Computed values

Heusler YAu2In (Fm-3m), (110) surface, 7.3 Å film by v2-sregTM => workfunction 3.9 eV
Co3Al4 (R-3m), (0001) surface, 6.4 Å film by HSE03 => workfunction 4.3 eV
CoMo₅Nb₆ (Immm, #71), (001)-oriented surface, 20.2 Å film by HSE06 hybrid DFT => workfunction 4.7 eV
Al₃PdSi₂Y₃, (101̄0)-oriented film, about 12 Å thick (on the ordered crystal's own axes), with La for the outermost Y by r2SCAN meta-GGA => workfunction 2.1 eV
HfIrPdSc (F4̄3m, #216), (110)-oriented surface, 9.2 Å film by DFT (PBEsol) => workfunction 3.9 eV
AuCuZr (P6̄m2, #187), (112̄0)-oriented surface, 6.7 Å film by r²SCAN+SOC => workfunction 4.4 eV
Ag3CuAl2 (P4mm), (110) surface, 10.7 Å film by DFT (PBEsol) => workfunction 4.5 eV
Co₅Ni₆Pd (Cmmm, #65), (010)-oriented surface, 10.4 Å film by DFT (PBEsol) => workfunction 4.9 eV